With MS-PBEl, we obtain for LiAg3 in Pm-3m an average v_F of 9.960 10⁵ m/s.

With PET-OMat-S (machine-learned potential), we obtain for Hf2Ir3Ni4 in C2/m a B_0 of 216 GPa.

Calculations on Li5NI2 in Immm with HSE06 hybrid DFT yield a calculated bandgap of 3.5 eV.

With GLLB-SC, we obtain for beta-SrGeP2O8 (-2.4% (001) biaxial strain) a calculated bandgap of 7.8 eV.

Calculations on Nb4TiC4 in I4/m with MACE-MPA-0 (machine-learned potential) yield a B_0 of 248 GPa.

Calculations on Nb6FeRh in Pm-3 with BEEF-vdW yield a DOS near E_F (about ±0.2 eV) of 0.776 states/eV per atom, a VRH shear modulus G of 81.71 GPa, a Young's modulus (Voigt–Reuss–Hill average) of 215.2 GPa, an elastic stiffness coefficient c11 of 375.4 GPa, an elastic stiffness coefficient c12 of 106.4 GPa and an elastic stiffness coefficient c44 of 57.85 GPa.

Calculations on Ga2O6BrCl in R3m with HSE06 hybrid DFT yield a formation energy from the elements of 0.0 eV per atom.

With HSE06 hybrid DFT, we obtain for PbVS3 in Cmc21 (spins alternating (100) planes) a maximum atom-resolved spin moment of 1.099 μB.